WC predicts that TiNbWN3 (space group No. 156) has a near-Fermi-level density of states (DOS, window half-width ≈ 0.4 eV) of 0.300 states/eV per atom.
hybrid DFT (HSE06) predicts that the (10-10) surface of Ba2RhNi2 (space group R-3m) (3.7 Å film) (remark: doubtful: a label or description may not fit the structure that was computed) has a near-Fermi-level density of states (DOS, window half-width ≈ 0.2 eV) of 0.458 states/eV per atom, a spin polarization near the Fermi level of 27.76 % and a maximum spin magnetic moment on a single atom of 0.988 Bohr magnetons.
GAM predicts that the (100) surface of KGeNO (space group Pca21) (14.4 Å film) (remark: doubtful: it includes the strain energy of another functional's geometry) has a surface energy γ of 0.73 J/m2.
DFT (r2SCAN) predicts that HfZrBiSb (space group No. 164) has a near-Fermi-level density of states (DOS, window half-width ≈ 0.2 eV) of 0.346 states/eV per atom.
PBEsol+U gives Ga2MnWO8 (space group No. 65) a net magnetization of 0.25 Bohr magnetons per atom.
r2SCAN+SOC gives the (0001) facet of Ta4Nb3 (space group No. 166) (6.6 Å film) a surface energy γ of 2.90 J/m2.
DFT-PBEsol predicts that LiNbO3-type zinc metagermanate (remark: doubtful) has a calculated electronic band gap of 1.59 eV.
hybrid DFT (HSE06) gives the (100) facet of CaAg2Zn2 (space group No. 139) (8.3 Å film) (remark: doubtful) a near-Fermi-level density of states (DOS, window half-width ≈ 0.2 eV) of 0.404 states/eV per atom.
r2SCAN+SOC gives a neutral interstitial hydrogen atom in SnGe3 (space group No. 122) (32-atom cell, Ge-rich) (remark: doubtful: it includes the strain energy of another functional's geometry) a defect formation enthalpy ΔHf of 1.51 eV.
DFT (r2SCAN) predicts that a neutral aluminum-on-ruthenium antisite defect (next to 6 Al and 3 U) in URuAl (space group No. 189) (27-atom cell) has a near-Fermi-level density of states (DOS, window half-width ≈ 0.4 eV) of 1.071 states/eV per atom, a spin polarization near the Fermi level of 38.63 %, a net magnetic moment of the simulation cell (spin only) of 19.01 Bohr magnetons and a maximum spin magnetic moment on a single atom of 2.198 Bohr magnetons.
PET-MAD-S 1.6 (machine-learned potential) gives a neutral missing antimony atom (next to 4 Al) in In3Al5P6Sb2 (space group No. 8) (48-atom cell, from the pure elements) a defect formation enthalpy ΔHf of 2.44 eV.
When CsBiS2 (P21/c) is measured, the band gap is 1.43 eV (β, CsSbS2 type). hybrid DFT (HSE06) predicts that beta-CsBiS2 (space group No. 14) has a calculated electronic band gap of 2.37 eV.